Calculated properties

| Compound | Space group | System | Functional | Remark | Result |
|---|---|---|---|---|---|
| SrMgAgZn | R3m, No. 160 | neutral silver-on-magnesium antisite, 32-atom supercell, referenced to the pure elements | DFT (PBEsol) | - | defect formation enthalpy ΔH$_f$ 0.10 eV |
| Sb$_3$AsS$_6$ | Pmc2$_1$, No. 26 | two-dimensional (2D) nanosheet, 2 monolayers | vdW-DF2 | doubtful | conduction band minimum below the vacuum level 5.27 eV |